Simulation summary

Compound, Symmetry, System, Theory, Formation energy E_f [eV]
Mg2Ti3O8, P63mc, "neutral O vacancy, O-rich", DFT-r2SCAN, 5.41
V3Si2O8, P2_1/c, "neutral oxygen vacancy, oxygen chemical potential at its upper limit", DFT-r2SCAN, 5.69